DFT results

r²SCAN+rVV10 run on rubidium palladium bromide (Rb4PdBr2) (space group I-42d, tetragonal) finished: computed energy band gap = 1.58 eV
r²SCAN+rVV10 run on cesium tin antimonide (CsSnSb) (space group Pnma, orthorhombic) finished: mass per unit volume = 4.66 g/cm³, E_compound − E_competing phases = 44 meV per atom, E_coh per atom = 2.75 eV atom⁻¹
r²SCAN run on PdAu2O4 (space group Cmmm) finished: formation energy per atom = -0.26 eV atom⁻¹
r²SCAN+rVV10 run on SbSeI (space group Pnma, orthorhombic) finished: lowest optical phonon frequency ω_opt(Γ) = 25 1/cm, maximum zone-center phonon frequency with LO-TO splitting = 223 1/cm
r²SCAN run on zirconium boride (Zr2B) (space group R-3m, rhombohedral) finished: width of the hyperbolic energy window = 0.00 eV, metric chroma (C*) = 7, CIE 1976 lightness (L*) = 81, a* = 0.00, CIE 1976 colour parameter b* = 7, smallest eigenvalue of the plasma frequency tensor = 2.50 eV
r²SCAN run on PbScO2F (space group P4/mmm, tetragonal) (remark: without LO-TO splitting) finished: highest Γ-point phonon frequency = 583 1/cm
r²SCAN run on ytterbium ruthenium hydride (YbRuH3) (space group Pm-3m, cubic) (remark: the magnetic order is undecided) finished: total magnetic moment per atom = 0.04 μB/atom
r²SCAN run on cesium palladium hydride (Cs3PdH3) (space group P4/mmm, tetragonal) finished: maximum phonon frequency ω_max at the Gamma point (no NAC) = 1782 1/cm, frequency ω of the phonon with the highest infrared intensity = 734 1/cm, relative contribution of the strongest band to the total infrared intensity = 42 %, integrated intensity of the strongest infrared band = 2546 km/mol per formula unit, total IR intensity per unit volume = 30.17 km/mol per Å³
self-consistent phonons (a learned potential corrected by PBEsol, on DFT's structure as the potential relaxed it when warm) run on sodium nickel fluoride (Na2NiF6) (space group Fm-3m, cubic), temperature: 300 finished: SCPH static-limit frequency of the lowest superlattice phonon at 300 K with a potential corrected to the PBEsol level = -64 1/cm, static frequency ω of the lowest-lying unit-cell-doubling phonon at T = 300 K by SCPH on a PBEsol-corrected potential = -64 1/cm, lowest static ω_opt(Γ) (SCPH, 300 K, PBEsol-corrected potential) = -64 1/cm, lattice anharmonicity σ from SCPH at 300 K, structure optimised using a machine-learned force field with a PBEsol correction = 0.40, SCPH volume V at T = 300 K using an interatomic potential corrected to PBEsol = 12.69 Å³ per atom
time-dependent LDA run on tantalum technetium silicide (TaTc2Si) (space group Fm-3m, cubic) finished: TDDFT principal electron energy-loss peak position = 24.3 eV
PBEsol run on TiSiAs (space group P4/nmm, tetragonal) finished: phonon-limited electrical resistivity at 300 K in the lowest-resistivity direction = 14.47 μΩ·cm, ratio of the largest to the smallest principal resistivity = 4.38, square-wire resistivity ρ (w = 8 nm, T = 300 K) = 29.6 μΩ·cm
r²SCAN run on Hf-Nb-Mo-Sn compound HfNb4MoSn2 (space group P-4m2, tetragonal) finished: formation energy per atom = -0.20 eV atom⁻¹
r²SCAN+rVV10 with independent particles and HSE06's gap, at long wavelengths run on lutetium platinum chloride (Lu6PtCl10) (space group P-1, triclinic) finished: zero-frequency birefringence at the independent-particle level = 0.123, independent-particle refractive index in the long-wavelength limit = 2.41
HSE06 run on rubidium barium oxide (Rb2BaO2) (space group P-3m1, trigonal) finished: computed E_g^dir = 2.83 eV
anisotropic Eliashberg theory in PBEsol run on WReB (space group Fmmm) finished: superconducting critical temperature T_c (anisotropic Migdal–Eliashberg) = 7.3 K
r²SCAN run on SrNi9P5 (space group P63/mmc) finished: computed energy band gap = 0.00 eV
r²SCAN+rVV10 run on Li2BeF4 (space group Pnma) (remark: without LO-TO splitting) finished: highest Γ-point phonon frequency = 919 1/cm
PBEsol run on Be(OH)F (space group Cc) finished: total magnetic moment per atom = 0.00 μB/atom
G0W0@r²SCAN (with r²SCAN's spin-orbit coupling added) run on Li2ZnGeS4 (space group Pmn2_1, orthorhombic) finished: computed lowest direct energy gap at the G0W0 level including spin–orbit interaction = 4.08 eV, computed G0W0+SOC direct–fundamental gap difference = 0.00 eV
r²SCAN+rVV10 run on potassium barium bismuth oxide (K4Ba2Bi2O) (space group I4/mmm, tetragonal) finished: static k value = 44.7
r²SCAN run on Li2Tl2SiS4 (space group C222, orthorhombic) finished: m_e* = 0.65 m_e
PBEsol run on PtAlGe (space group Pnma) finished: total magnetic moment per atom = 0.00 μB/atom
r²SCAN run on thallium aluminum molybdenum oxide (TlAlMo2O8) (space group P-3m1, trigonal) (remark: without LO-TO splitting) finished: highest Γ-point phonon frequency = 1013 1/cm
r²SCAN run on tantalum niobium oxide (TaNb2O3) (space group P4/mmm, tetragonal) finished: current spin polarization P (majority minus minority) = 0.0 %, minimum directional plasma frequency = 5.19 eV, intraband plasma frequency maximised over crystal directions = 5.47 eV, resistivity–mean free path product = 11.9 10⁻¹⁶ Ω m², ρλ figure of merit along the optimum axis = 11.4 10⁻¹⁶ Ω m², ρλ along the worst axis = 12.2 10⁻¹⁶ Ω m²